Formula, Symmetry, System, Method, Remark, Result
cubic niobium(II) oxide, Pm-3m, "(110)-oriented surface, half a layer of Nb2O2 termination above NbO", r²SCAN, -, half the trace of the surface stress tensor (tensile positive) 0.7 N/m
Sr6Pd5O15, C2, "interstitial H, in equilibrium with the phases into which the crystal would decompose", r²SCAN with HSE06 band edges, -, energy of formation for net charge +1 with the electron chemical potential at the VBM -0.78 eV; energy of formation for net charge 0 with the electron chemical potential at the VBM 0.93 eV; energy of formation for net charge -1 with the electron chemical potential at the VBM 3.26 eV
orthorhombic Sc2TeSe2, Immm, "tellurium vacancy, in the growth that favours it most", r²SCAN+rVV10 with HSE06 band edges, further charges may be stable, formation energy (EF = Eg/2) 1.60 eV
tetragonal Cu2BeGeS4, I-42m, "(101)-oriented surface, half a layer of Be termination above S, from the bulk band edges", HSE, -, conduction band minimum below the vacuum level 4.67 eV
trigonal SrCa2O3, P-3m1, strontium vacancy, r²SCAN with HSE06 band edges, -, free-to-bound emission linewidth at 300 K (electron capture in charge state -1) 0.58 eV
orthorhombic Sc2RhB6, Pbam, "(010)-oriented surface, B termination above B", r²SCAN, -, vacuum work function 5.13 eV
monoclinic Hf3O3N2, Cm, "nitrogen vacancy, site 2a at 0.16 0 0.51, in the growth that favours it most", r²SCAN with HSE06 band edges, further charges may be stable, energy of formation for net charge -3 with the electron chemical potential at the VBM 15.91 eV
zinc-blende gallium monoarsenide, F-43m, zinc–hydrogen defect pair (Zn_Ga–H_i), HSE, at or just beyond a band edge in HSE06, E(2-/0) - E_VBM 1.45 eV; E_CBM - E(2-/0) -0.10 eV
tetragonal SrAg2Sn2, I4/mmm, "(103)-oriented surface, Ag termination above Sn", r²SCAN, -, surface energy 0.60 J m⁻²
cubic zirconium oxide sulfide, -, "iron atom occupying a zirconium lattice site, in the growth that favours it most", r²SCAN with HSE06 band edges, -, formation energy (EF = Eg/2) 2.22 eV
Ba0.75Sr1.25SiO4, Pnma, random alloy, r²SCAN, -, mean atomic volume 14.8 Å³ per atom
beta-Ga2O3, C2/m, In on Ga's site next to Li on Ga's site, HSE, the host may rearrange around In_Ga–Li_Ga(+2), net spin moment at charge +2 2 μ_B
orthorhombic Mg2SnS4, Pnma, "tin on the magnesium site, site 4a at 0 0 0", r²SCAN with HSE06 band edges, further charges may be stable, free-to-bound emission linewidth at 300 K (electron capture in charge state +2) 0.41 eV
orthorhombic yttrium monoaluminate, Pnma, "oxygen vacancy, site 4c at 0.48 0.25 0.58", DD-RSH-CAM, further charges may be stable, E(+/2+) - E_VBM 4.44 eV; E_CBM - E(+/2+) 4.50 eV; E(0/+) - E_VBM 5.12 eV; E_CBM - E(0/+) 3.82 eV; E(-/0) - E_VBM 7.67 eV; E_CBM - E(-/0) 1.27 eV
rhombohedral PbSnTe2, R3m, "nitrogen atom occupying a tellurium lattice site, site 3a at 0 0 0.77, in the growth that favours it most", r²SCAN+rVV10 with HSE06 band edges, -, formation energy (EF = Eg/2) 2.41 eV
rhombohedral SrZrN2, R-3m, "(10-14)-oriented surface, N termination above SrZr, from the bulk band edges", r²SCAN, -, valence band maximum below the vacuum level 2.97 eV
diamond cubic elemental silicon, -, "tantalum in an interstitial position, in the growth that favours it most", r²SCAN with HSE06 band edges, -, formation energy (EF = Eg/2) 4.28 eV
6-manganese tetraphosphide, -, "(010)-oriented surface, half a layer of P termination above P", r²SCAN, -, half the trace of the surface stress tensor (tensile positive) 1.6 N/m
orthorhombic diiridium trisulfide, Pbcn, self-trapped electron, r²SCAN, no self-trapped carrier was found, polaron binding energy 0.00 eV
M-type terbium orthotantalate, -, hydrogen in an interstitial position, r²SCAN with HSE06 band edges, 4f levels left out, E(-/+) - E_VBM 4.03 eV; E_CBM - E(-/+) 1.67 eV
orthorhombic BaZn2Si2O7, Cmcm, "(111)-oriented surface, Ba termination above 2 O, from the bulk band edges", HSE, -, conduction band minimum below the vacuum level 1.34 eV
tetragonal BeZnGe2As4, I-4, "aluminum atom occupying a beryllium lattice site, in the growth that favours it most", r²SCAN with HSE06 band edges, -, energy of formation for net charge +1 with the electron chemical potential at the VBM -0.17 eV; energy of formation for net charge 0 with the electron chemical potential at the VBM 1.11 eV
Cs5U2S4ICl8, Immm, "Cs and U on each other's sites, charge: 0", r²SCAN+rVV10, -, formation energy of a pair of neighbouring anti-site defects 3.01 eV
tetragonal ordered CaIn4.5Ga0.5, P4/mmm, "(100)-oriented surface, 6 In termination above Ca2In3Ga and, on the other side, Ca2In3Ga termination above 6 In", r²SCAN, -, surface energy γ̄ (mean of top and bottom surfaces) 0.51 J m⁻²; mean tensile surface stress averaged over in-plane directions 0.8 N/m